Rb6(PF6)F6 in R-3, rhombohedral by r2SCAN meta-GGA → volume magnetization μ0M 0.026 T
VCrMnGa in F-43m, cubic by r2SCAN meta-GGA → volume magnetization μ0M 0.68 T, spin polarization at the Fermi level -11 %